We ran DFT (r2SCAN) on cubic nickel monoaluminide (NiAl) (space group Pm-3m) (shear plane (110), shear direction [001], constant isotropic confining pressure 8 GPa, all other stresses relaxed, stress and strain zeroed after pressurization) and found that its separation of the nickel–aluminum neighbours most extended by the load when sheared to 0% strain is 2.443 angstrom, its separation of the nickel–aluminum neighbours most extended by the load when sheared to 1.4% strain is 2.460 angstrom, its separation of the nickel–aluminum neighbours most extended by the load when sheared to 3.5% strain is 2.487 angstrom, its separation of the nickel–aluminum neighbours most extended by the load when sheared to 7% strain is 2.535 angstrom, its separation of the nickel–aluminum neighbours most extended by the load when sheared to 10.5% strain is 2.588 angstrom and its separation of the nickel–aluminum neighbours most extended by the load when sheared to 14% strain is 2.644 angstrom.